We ran PBE on Al₂GaInZn₂O₈ (C2/m) (remark: doubtful: it includes the strain energy of another functional's geometry) and found that its excess enthalpy over a mechanical mixture of Imma ZnInAlO₄ and Imma ZnGaAlO₄ is 5.073 meV atom⁻¹.